One Ar atom in HfAl2O5 glass (at one cell's bottleneck, in a ring of 4 Al, 2 Hf and 6 O atoms, centred 1.37 Å from the nearest atom of the undisturbed glass, closest contact Ar to Al 2.30 Å, at the transition state) was studied in r2SCAN+rVV10 (remark: a learned potential made the glass; bonds of the glass change; the top is approximate, as no saddle converged), where its Bader atomic charge Q(Ar) equals -0.06 e, its Δr_max of the host atoms equals 1.17 Å and its strain energy E_strain of the host glass equals 3.31 eV. Within HSE06-D3//r2SCAN+rVV10, adsorbed SiHCl3 on rutile TiO2(110) after chlorination to 2.6 terminal plus 2.6 bridging Cl per nm² (coverage 0.87 per nm², intact) (remark: not checked against measurements; depends on the slab's thickness) is found to have an adsorption energy, negative when adsorption is favourable of -0.87 eV. Within PW6B95-D3(BJ)//ωB97X-D3(BJ), the reactant complex of the gas-phase abstraction Pt(CH3)3Cp + NH2 → Pt(CH2)(CH3)2Cp + NH3 (doublet) (remark: not checked against measurements) is found to have a H(298 K) − ΣH(free reactants, 298 K) of -8.9 kJ/mol. the reaction 2 MoOCl4(g) + 21/2 SiH2Cl2(g) → MoSi2(s) + MoO2Cl2(g) + 3/2 SiCl4(g) + 7 SiHCl3(g) + 7 H2(g) was studied in RPBE//rev-vdW-DF2 (remark: this method missed its lab check, putting depositions too far uphill), where its reaction energy (electronic) equals -4.94 eV, its Δ_rG at 200 °C, p_i = 1 bar for every gas equals -6.65 eV, its Δ_rG at 300 °C, p_i = 1 bar for every gas equals -6.95 eV and its Δ_rG at 400 °C, p_i = 1 bar for every gas equals -7.26 eV.